Calculated properties

Q: What does DFT-PBEsol give for Pb5GeSe3S3 (space group P4/mmm) (fixed Pb5SnSe3S3 cell)?
A: The mean distance to the nearest neighbour is 2.911 Å and the mean distance from the Ge site to its 6 nearest neighbours is 2.914 Å.